DFT results

scheelite-type CaZnF4 by HSEsol -> magnetic moment 0.00 μB per atom
Cu3TaTe2Se2 in Cmm2 by hybrid DFT (HSE06) -> magnetic moment 0.00 μB per atom
defect chalcopyrite zinc gallium telluride by hybrid DFT (HSE06) -> magnetic moment 0.00 μB per atom
HfS2Br2 in C2/m by r²SCAN+D4 -> magnetic moment 0.00 μB per atom
PbSc2Te4 in P2/m by DFT (r2SCAN) -> magnetic moment 0.00 μB per atom
Cu2Nb8O21 in C2/m by DFT (r2SCAN) -> magnetic moment 0.00 μB per atom
Ca3Sn2O7 in Cmc21 by r²SCAN+rVV10 -> magnetic moment 0.00 μB per atom
Zr2AlSi in Amm2 by DFT (r2SCAN) -> magnetic moment 0.00 μB per atom
Ga2TeS2 in I4_1md by r²SCANh -> magnetic moment 0.00 μB per atom
Sc5Sb4Te in C2/m by r²SCAN+rVV10 -> magnetic moment 0.00 μB per atom
CsK(BH4)2 in R-3m by DFT (r2SCAN) -> magnetic moment 0.00 μB per atom
CuAlO2 (cuprous aluminate) in I-42d by DFT (r2SCAN) -> magnetic moment 0.00 μB per atom
CuGaAl4Se8 in P-42m by DFT (r2SCAN) -> magnetic moment 0.00 μB per atom
NaCl-type lutetium bismuthide by r²SCAN+rVV10 -> magnetic moment 0.00 μB per atom
Zr2CN in R-3m by optB86b-vdW -> magnetic moment 0.00 μB per atom
CaRu2As2 in I4/mmm by DFT (r2SCAN) -> magnetic moment 0.00 μB per atom
cubic double perovskite BYNO by r²SCANh -> magnetic moment 0.00 μB per atom
Tl3GeTe3 in P-1 by DFT (r2SCAN) -> magnetic moment 0.00 μB per atom
Li6Sr5 in Cmmm by DFT (r2SCAN) -> magnetic moment 0.00 μB per atom
MgSnO3 (magnesium metastannate) in R3c by r²SCAN+rVV10 -> magnetic moment 0.00 μB per atom
Sc4SiS2 in Cmc2_1 by DFT (r2SCAN) -> magnetic moment 0.00 μB per atom
Ba3In2O5F2 in I4/mmm by hybrid DFT (HSE06) -> magnetic moment 0.00 μB per atom
PdTl2 in I4/mcm by DFT (r2SCAN) -> magnetic moment 0.00 μB per atom
Sc2RhCu in Pmma by DFT (r2SCAN) -> magnetic moment 0.00 μB per atom